Computed values

r²SCAN predicts that BaCe2YbO6 in R3 has a cell volume per atom of 16.2 Å3/atom.

r²SCAN predicts that CeRe4B4 in P42/nmc has a cell volume per atom of 12.2 Å3/atom.